Q: What does r2SCAN with HSE06 band edges give for a Sn-for-Sb substitution (Sn_{Sb}) in CdSb-type zinc monoantimonide (in the growth limit that most favours this defect)?
A: The formation energy with Fermi level in mid gap is 0.31 eV.

Task: estimate the DFT (r2SCAN) result for a (10-12)-oriented InAlO3 surface in P6_3/mmc, hexagonal (half a layer of O termination above AlO).
Answer: filled surface states above valence top 1.44 eV, empty surface states below conduction bottom 0.20 eV and tensile surface stress averaged over directions 1.0 N/m

Task: estimate the DD-RSH-CAM result for O vacancy in Te2SO7 in Pmn21 (site 2a at 0 0.06 0.09) (remark: The perfect crystal gains by a distortion that a defect or a carrier set off in another calculation, so it is probably unstable at 0 K, and these numbers are for the undistorted form).
Answer: transition level above valence band (+2/0) 2.61 eV, transition level below conduction band (+2/0) 3.01 eV, transition level above valence band (0/-1) 3.64 eV and transition level below conduction band (0/-1) 1.98 eV

Q: What does hybrid DFT (HSE06) give for the La–Y complex (La_{Hf}–Y_{Hf}) in ordered Hf0.5Zr0.5O2 in Pc, monoclinic (ordered alloy) (remark: the host may rearrange around La_Hf–Y_Hf(+2))?
A: The net spin moment (charge +2) is 2 μB.